Calculated properties

* ZrSc₇Y₄O₁₆ (Pm, no. 6): r²SCAN density 5.05 g/cm³, energy above competing phases 94 meV/atom, cohesive energy 7.01 eV/atom, states at Fermi level 0.13 per eV per atom